Simulation summary

Hf2Zr4AgHg (Pmmm) was studied in r2SCAN+rVV10, where its calculated density equals 10.17 g/cc, its decomposition energy (negative if stable) equals 74 meV/atom, its E_coh equals 5.24 eV/atom and its DOS at the Fermi level equals 0.95 per eV per atom. Within r2SCAN+U, Co2CaO4 (I4_1/a, No. 88) is found to have a calculated density of 4.76 g/cc and a decomposition energy (negative if stable) of 103 meV/atom. Within r²SCAN, Pt7Ni (P-43m, No. 215) is found to have a calculated density of 19.89 g/cc, a decomposition energy (negative if stable) of 9 meV/atom, an E_coh of 5.60 eV/atom and a DOS at the Fermi level of 0.98 per eV per atom. Within r²SCAN, Pt56Ni7Ca (Fm-3m, No. 225) is found to have a calculated density of 19.66 g/cc, a decomposition energy (negative if stable) of 19 meV/atom, an E_coh of 5.60 eV/atom and a DOS at the Fermi level of 1.23 per eV per atom.